Task: estimate the PBEsol+DMFT result for the (10-10) face of TaCrGe (space group P-62m, No. 189) (11.6-Å-thick slab).
Answer: largest long-lived d-shell local moment in the paramagnetic state 2.293 Bohr magnetons and largest instantaneous d-electron local moment 2.925 Bohr magnetons

Task: estimate the HSE06 hybrid DFT result for MnNi<sub>4</sub>Si<sub>6</sub> (space group I-42m, No. 121).
Answer: computed energy gap 0.0 eV

Task: estimate the PBEsol+D3(BJ) result for neutral antisite S on the Bi sublattice (SBi) (3-fold site) in a sheet of Bi<sub>2</sub>Sb<sub>2</sub>S<sub>3</sub>Se<sub>3</sub> (30-atom host supercell) (remark: doubtful).
Answer: ionization energy 5.3 eV

Q: What does HSEsol give for Ba2Ti2O5 (space group P4/mmm)?
A: The near-Fermi-level density of states (DOS, window half-width ≈ 0.4 eV) is 0.284 states/eV per atom.